Calculated properties

When Ir(Co) (12-fold site) in hexagonal Al5 Co2 (P63/mmc, hexagonal) (1 of 8 replaced) is calculated with mBEEF, the DOS within ~0.4 eV of E_F is 0.248 states/eV per atom.

We ran PBEsol on neutral Va(N) in tetragonal Ge1 Mn6 N2 Zn1 (P4/mmm, tetragonal) (40 atoms/cell) and found that its DOS within ~0.4 eV of E_F is 0.817 states/eV per atom, its degree of spin polarisation around E_F is -16.35 %, its total spin moment per cell is 28.99 μB and its max. atomic spin moment m_s is 1.619 μB.

We ran r²SCAN+D3(BJ) on Ce(Re) in tetragonal Re1 S1 Te1 (I-4m2, tetragonal) (1 of 8 replaced) and found that its computed E_LUMO − E_HOMO is 0.000 eV.

When monoclinic In5 Pd6 Zn1 (C2/m, monoclinic) is calculated with LDA, the DOS within ~0.4 eV of E_F is 0.347 states/eV per atom.